{"formula": "single Cu adatom on Ir_1ML/Cu(111) (pseudomorphic)", "xc": "transition-state theory on r2SCAN+rVV10", "remark": "not checked against measurements; a lower route may have been missed; probably depends on the cell's size; the program warned about an electronic state; the added element's arrangement is assumed; the prefactor is assumed, and may be tenfold off", "hopping rate per path in the easiest direction at 25 °C [s⁻¹]": 1.4e+07, "hopping rate per path in the easiest direction at 100 °C [s⁻¹]": 2.3e+08, "hopping rate per path in the easiest direction at 250 °C [s⁻¹]": 6.5e+09, "hopping rate per path in the easiest direction at 400 °C [s⁻¹]": 4.4e+10}
{"formula": "single Ag adatom on a WSe₂ monolayer", "xc": "transition-state theory on HSE06//r2SCAN+rVV10 with r2SCAN+rVV10's prefactor", "remark": "the same calculation in r2SCAN+rVV10 missed its lab check on barriers; only a scale, as the barrier is under 3 kT", "hopping rate per path in the easiest direction at 25 °C [s⁻¹]": 1.8e+11, "hopping rate per path in the easiest direction at 100 °C [s⁻¹]": 2.4e+11, "hopping rate per path in the easiest direction at 250 °C [s⁻¹]": 3.5e+11, "hopping rate per path in the easiest direction at 400 °C [s⁻¹]": 4.3e+11}
{"formula": "single Co adatom on one layer of pseudomorphic W on Mo(110)", "xc": "transition-state theory on RPBE with r2SCAN+rVV10's prefactor", "remark": "not checked against measurements; functionals disagree on its spin; the added element's arrangement is assumed", "hopping rate per path in the easiest direction at 25 °C [s⁻¹]": 1300, "hopping rate per path in the easiest direction at 100 °C [s⁻¹]": 96000, "hopping rate per path in the easiest direction at 250 °C [s⁻¹]": 1.3e+07, "hopping rate per path in the easiest direction at 400 °C [s⁻¹]": 2.1e+08}
{"formula": "single Ag adatom on bare Ti-terminated TiN(111)", "xc": "transition-state theory on rev-vdW-DF2", "remark": "the same calculation in r2SCAN+rVV10 missed its lab check on barriers; the program warned about an electronic state", "hopping rate per path in the easiest direction at 25 °C [s⁻¹]": 4.4e+10}
{"formula": "single nickel adatom on one pseudomorphic layer of Ni on Co(0001)", "xc": "transition-state theory on RPBE", "remark": "not checked against measurements; the added element's arrangement is assumed", "hopping rate per path in the easiest direction at 25 °C [s⁻¹]": 6.1e+10}
{"formula": "a single Rh adatom on Rh(111) with Mo in a quarter of its top layer", "xc": "transition-state theory on r2SCAN+rVV10 with PBEsol's prefactor", "remark": "not checked against measurements; the program warned about an electronic state; the slab's magnetism may be an artefact; the added element's arrangement is assumed", "hopping rate per path in the easiest direction at 25 °C [s⁻¹]": 0.016, "hopping rate per path in the easiest direction at 100 °C [s⁻¹]": 11, "hopping rate per path in the easiest direction at 250 °C [s⁻¹]": 20000, "hopping rate per path in the easiest direction at 400 °C [s⁻¹]": 1.3e+06}
{"formula": "single Cu adatom on Pt-substituted Ru(0001) (Pt in 1/4 of the top layer)", "xc": "transition-state theory on PBEsol with r2SCAN+rVV10's prefactor", "remark": "not checked against measurements; the added element's arrangement is assumed", "hopping rate per path in the easiest direction at 25 °C [s⁻¹]": 5.8e+08, "hopping rate per path in the easiest direction at 100 °C [s⁻¹]": 3e+09, "hopping rate per path in the easiest direction at 250 °C [s⁻¹]": 1.9e+10, "hopping rate per path in the easiest direction at 400 °C [s⁻¹]": 5.2e+10}
{"formula": "single Ru adatom on Au-substituted W(110) (Au in 1/4 of the top layer)", "xc": "transition-state theory on r2SCAN+rVV10", "remark": "not checked against measurements; the adatom is metastable, as it's lower once it enters or rearranges the surface; the added element's arrangement is assumed", "hopping rate per path in the easiest direction at 25 °C [s⁻¹]": 2.2e-18, "hopping rate per path in the easiest direction at 100 °C [s⁻¹]": 2.5e-12, "hopping rate per path in the easiest direction at 250 °C [s⁻¹]": 2e-05, "hopping rate per path in the easiest direction at 400 °C [s⁻¹]": 0.13}
{"formula": "a single Au adatom on Au(111) under 1.5% of biaxial tension", "xc": "transition-state theory on RPBE with r2SCAN+rVV10's prefactor", "remark": "not checked against measurements; only a scale, as the barrier is under 3 kT", "hopping rate per path in the easiest direction at 250 °C [s⁻¹]": 8.5e+10, "hopping rate per path in the easiest direction at 400 °C [s⁻¹]": 1.6e+11}
{"formula": "single Si adatom on a MoS₂ monolayer", "xc": "transition-state theory on HSE06//r2SCAN+rVV10 with r2SCAN+rVV10's prefactor", "remark": "the same calculation in r2SCAN+rVV10 missed its lab check on barriers; functionals disagree on its spin", "hopping rate per path in the easiest direction at 25 °C [s⁻¹]": 2.4e+08, "hopping rate per path in the easiest direction at 100 °C [s⁻¹]": 1.3e+09, "hopping rate per path in the easiest direction at 250 °C [s⁻¹]": 9e+09, "hopping rate per path in the easiest direction at 400 °C [s⁻¹]": 2.6e+10}
{"formula": "Mo adatom on Os(0001)", "xc": "transition-state theory on PBEsol with r2SCAN+rVV10's prefactor", "remark": "the same calculation in r2SCAN+rVV10 missed its lab check on barriers", "hopping rate per path in the easiest direction at 25 °C [s⁻¹]": 110, "hopping rate per path in the easiest direction at 100 °C [s⁻¹]": 14000, "hopping rate per path in the easiest direction at 250 °C [s⁻¹]": 3.5e+06, "hopping rate per path in the easiest direction at 400 °C [s⁻¹]": 7.3e+07}
{"formula": "a single Rh adatom on Ir(111)", "xc": "transition-state theory on RPBE with r2SCAN+rVV10's prefactor", "remark": "the same calculation in r2SCAN+rVV10 missed its lab check on barriers", "hopping rate per path in the easiest direction at 25 °C [s⁻¹]": 4.9e+08, "hopping rate per path in the easiest direction at 100 °C [s⁻¹]": 2.7e+09, "hopping rate per path in the easiest direction at 250 °C [s⁻¹]": 1.9e+10, "hopping rate per path in the easiest direction at 400 °C [s⁻¹]": 5.7e+10}
{"formula": "single Ti atom adsorbed on monolayer 1T-HfS₂", "xc": "transition-state theory on rev-vdW-DF2 with r2SCAN+rVV10's prefactor", "remark": "the same calculation in r2SCAN+rVV10 missed its lab check on barriers", "hopping rate per path in the easiest direction at 25 °C [s⁻¹]": 2.5e-07, "hopping rate per path in the easiest direction at 100 °C [s⁻¹]": 0.0020, "hopping rate per path in the easiest direction at 250 °C [s⁻¹]": 56, "hopping rate per path in the easiest direction at 400 °C [s⁻¹]": 17000}
{"formula": "single Pt adatom on uncoated GaN(101̄0)", "xc": "transition-state theory on rev-vdW-DF2 with r2SCAN+rVV10's prefactor", "remark": "the same calculation in r2SCAN+rVV10 missed its lab check on barriers", "hopping rate per path in the easiest direction at 25 °C [s⁻¹]": 0.0023, "hopping rate per path in the easiest direction at 100 °C [s⁻¹]": 2.5, "hopping rate per path in the easiest direction at 250 °C [s⁻¹]": 7200, "hopping rate per path in the easiest direction at 400 °C [s⁻¹]": 590000}
{"formula": "a single Ir adatom on Ta(110) under 3% of biaxial tension", "xc": "transition-state theory on r2SCAN+rVV10", "remark": "not checked against measurements; the program warned about an electronic state", "hopping rate per path in the easiest direction at 25 °C [s⁻¹]": 0.0079, "hopping rate per path in the easiest direction at 100 °C [s⁻¹]": 5.5, "hopping rate per path in the easiest direction at 250 °C [s⁻¹]": 9700, "hopping rate per path in the easiest direction at 400 °C [s⁻¹]": 610000}
{"formula": "Ru adatom on Hf(0001)", "xc": "transition-state theory on r2SCAN+rVV10 with PBEsol's prefactor", "remark": "this method missed its lab check on barriers; the program warned about an electronic state; the slab's magnetism may be an artefact", "hopping rate per path in the easiest direction at 25 °C [s⁻¹]": 2.9e+08, "hopping rate per path in the easiest direction at 100 °C [s⁻¹]": 2e+09, "hopping rate per path in the easiest direction at 250 °C [s⁻¹]": 1.7e+10, "hopping rate per path in the easiest direction at 400 °C [s⁻¹]": 5.7e+10}
{"formula": "Cu adatom on Pd(110)", "xc": "transition-state theory on PBEsol", "remark": "the same calculation in r2SCAN+rVV10 missed its lab check on barriers", "hopping rate per path in the easiest direction at 25 °C [s⁻¹]": 220000, "hopping rate per path in the easiest direction at 100 °C [s⁻¹]": 5.7e+06, "hopping rate per path in the easiest direction at 250 °C [s⁻¹]": 2.4e+08, "hopping rate per path in the easiest direction at 400 °C [s⁻¹]": 1.9e+09}
{"formula": "isolated N adatom on clean Ta-terminated θ-TaN(0001)", "xc": "transition-state theory on r2SCAN+rVV10 with rev-vdW-DF2's prefactor", "remark": "this method missed its lab check on barriers; the slab's magnetism may be an artefact", "hopping rate per path in the easiest direction at 25 °C [s⁻¹]": 140000, "hopping rate per path in the easiest direction at 100 °C [s⁻¹]": 5.3e+06, "hopping rate per path in the easiest direction at 250 °C [s⁻¹]": 3.3e+08, "hopping rate per path in the easiest direction at 400 °C [s⁻¹]": 3.3e+09}
{"formula": "Mo adatom on Ag(100)", "xc": "transition-state theory on r2SCAN+rVV10", "remark": "this method missed its lab check on barriers", "hopping rate per path in the easiest direction at 25 °C [s⁻¹]": 62000, "hopping rate per path in the easiest direction at 100 °C [s⁻¹]": 2.1e+06, "hopping rate per path in the easiest direction at 250 °C [s⁻¹]": 1.2e+08, "hopping rate per path in the easiest direction at 400 °C [s⁻¹]": 1.1e+09}